At the HSE level, a substitutional Cr impurity at the Mn site in MnTe2 [Cmcm] (1 out of 8) shows a density of states N(E) averaged over approximately E_F ± 0.4 eV of 0.259 states/eV per atom, a spin polarization near the Fermi level of -3.13 %, a net spin magnetic moment per cell of 0.392 μ_B and a largest on-site spin moment of 4.080 μ_B. At the MS1 level, a (010) slab of CsSe2TeTl [C2/m] (film 8.1 angstroms in thickness) shows an EA of 3.53 eV.